DFT results

LAK on r2SCAN geometries gives an H atom (neighbours Ga at 1.59 Å (which has 3 O), Ga at 1.98 Å (3 O); nearest O at 2.44 and 2.67 Å) at an O vacancy holding one H (charge 0; as H on metal; the missing O was bonded to 3 Ga and 1 Zn; nearest metals Ga at 1.6 Å, Ga at 1.9 Å, Ga at 2.3 Å, Zn at 2.7 Å and Ga at 3.4 Å) in amorphous GaZnO_x (Ga/Zn = 5/1) (remark: a learned potential made the glass; this form is never the stable one in HSE06) a N_s↑ − N_s↓ in the atom's PAW sphere of 0.016 electrons. optB88-vdW//rev-vdW-DF2 gives CH₃OH(ads) on Mo(321) (remark: the same calculation in rev-vdW-DF2 missed its lab check on binding energies) a Gibbs free energy change on adsorption (harmonic) at 200 °C and 10 Pa of 0.14 eV, a Gibbs free energy change on adsorption (harmonic) at 300 °C and 10 Pa of 0.38 eV and a Gibbs free energy change on adsorption (harmonic) at 400 °C and 10 Pa of 0.62 eV.